1. HMnO2 (I4/m): r2SCAN maximum local spin moment 3.775 μ_B, energy relative to the P21/c phase 79.00 meV per atom